Simulation summary

Q: What does HSE06-D3(BJ)//r2SCAN+rVV10 give for the etch step HCl(g) → Cl (on 1 Ti) + H (on 1 O) (HCl splitting its H-Cl bond, starting over Ti and O) on fluorinated anatase TiO2(001), with 4.7 terminal F per nm² (1.28 nm² cell) (remark: not checked against measurements; other bonds change too)?
A: The net energy change ΔE from infinitely separated reactants to the lowest-energy product structure found for the same dissociation (whether or not bonded as in the equation) is -0.67 eV.